Computed values

Crystal  Symmetry  Case  Functional  Remark  Result
orthorhombic barium strontium hafnium oxide BaSrHf₂O₆  Imm2  F incorporated on the O sublattice (site 2 of 3), 16.7% F-doped  HSE06 hybrid DFT  doubtful  total spin magnetic moment of the cell 0.259 Bohr magnetons; largest single-site spin moment (m_max) 0.080 Bohr magnetons
monoclinic Hf₅C₂N₃  C2/m  S incorporated on the N sublattice (site 2 of 2), 1-in-9 replacement  DFT-LDA  -  density of states within about 0.4 eV of the Fermi energy 0.234 states/eV per atom